DFT results

r²SCAN + Boltzmann transport with a constant relaxation time run on CaPtSi (space group P213), r2SCAN structure (remark: this method missed its lab check on Hall coefficients for a constant mean free path) finished: low-field ordinary Hall constant at 295 K (positive if hole-like) = 11.6 ×10⁻¹⁰ m³/C
r²SCAN + Boltzmann transport with a constant mean free path run on cubic rhenium trioxide (space group Pm-3m, No. 221), at the r2SCAN equilibrium geometry (remark: this method missed its lab check) finished: low-field ordinary Hall constant at 295 K (positive if hole-like) = -2.46 ×10⁻¹⁰ m³/C